Task: estimate the DFT (r2SCAN) result for Ir3O5 (Pmma) (remark: the magnetic order is undecided).
Answer: net magnetic moment 0.0 μB/atom

Q: What does DFT (r2SCAN) give for Cu3AlO6 (P-3m1)?
A: The net magnetic moment is 0.0 μB/atom.

Task: estimate the DFT (r2SCAN) result for BaGa5Si3 (P21/m).
Answer: net magnetic moment 0.0 μB/atom

Q: What does DFT (r2SCAN) give for Na3Os2Sb5 (Pc)?
A: The net magnetic moment is 0.0 μB/atom.

Q: What does r²SCAN+U give for vanadium(III) fluoride (R-3c)?
A: The net magnetic moment is 0.5 μB/atom.

Task: estimate the rev-vdW-DF2 result for AlOBr (Pca21).
Answer: net magnetic moment 0.0 μB/atom

Task: estimate the r²SCAN+rVV10 result for Ag12Au3Cl2PdTe6 (R32).
Answer: net magnetic moment 0.0 μB/atom

Task: estimate the r²SCAN+U result for CuHfO3 (P63mc).
Answer: net magnetic moment 0.0 μB/atom

Q: What does DFT (r2SCAN) give for Ge5Mn3Zn2 (Cmmm)?
A: The net magnetic moment is 0.0 μB/atom.

Task: estimate the r²SCAN+rVV10 result for AlFSe5Sn2 (Pmm2).
Answer: net magnetic moment 0.0 μB/atom

Task: estimate the r²SCAN+rVV10 result for stannite Ag2S4SiZn.
Answer: net magnetic moment 0.0 μB/atom

Task: estimate the DFT (r2SCAN) result for AlCMn2 (R-3m).
Answer: net magnetic moment 0.0 μB/atom

Task: estimate the DFT (r2SCAN) result for NbSi2Zr (Pmc21).
Answer: net magnetic moment 0.0 μB/atom

Task: estimate the r²SCAN+U result for CoHf2O5 (P63/mmc).
Answer: net magnetic moment 0.0 μB/atom

Task: estimate the DFT (r2SCAN) result for Al2Fe3Sc (C2/m).
Answer: net magnetic moment 1.0 μB/atom

Q: What does DFT (r2SCAN) give for Sc5Ge2 (P4/mmm)?
A: The net magnetic moment is 0.0 μB/atom.